Calculated properties

## (210) Cd<sub>4</sub>MnS<sub>4</sub>Se surface [I-4, no. 82]
HSE06, as a correction to r2SCAN+rVV10 results
ionization energy (HSE06): 6.21 eV
hybrid-functional (HSE06) electron affinity at the most stable facet: 4.32 eV

## Ba<sub>2</sub>NiSn<sub>6</sub> [Amm2, no. 38]
r2SCAN meta-GGA results
ρ<sub>calc</sub>: 6.37 g/cm^3
energy relative to competing phases: 103 meV atom⁻¹
cohesive energy per atom: 3.55 eV/atom
density of states at the Fermi level: 0.44 per eV per atom